DFT results

formula & symmetry & functional & result \\
\hline
GeP2 (germanium diphosphide) & Pbam & r2SCAN+rVV10 & elastic stiffness constant C11 27.9 GPa; elastic stiffness constant C12 11.7 GPa; elastic stiffness constant C13 17.8 GPa; elastic stiffness constant C22 32.3 GPa; elastic stiffness constant C23 13.9 GPa; elastic stiffness constant C33 166 GPa \\
C2H7FeO8P & P21/c & HSE06 & calculated min. direct gap 4.07 eV \\